First-principles data

- MgCu2P2 (P-3m1): r²SCAN permittivity at 633 nm (ε1) -6.1, permittivity at 633 nm (ε2) 4.2
- HoRhSn (P-62m): r²SCAN permittivity at 633 nm (ε1) 9.2, permittivity at 633 nm (ε2) 15